Computed values

At the r2SCAN+rVV10 level, tetragonal yttrium tritelluride (I41/amd) shows a transport spin polarisation P_t (negative for minority spin) of 0.00 %, an rms group velocity of electrons at the Fermi energy of 14.86 10⁵ m/s, a smallest principal value of the plasma frequency tensor of 0.54 eV, a bulk resistivity times mean free path, ρ_0λ of 20.7 10⁻¹⁶ Ω m², a ρλ figure of merit along the optimum axis of 13.8 10⁻¹⁶ Ω m² and an a-axis plasma frequency of 7.33 eV.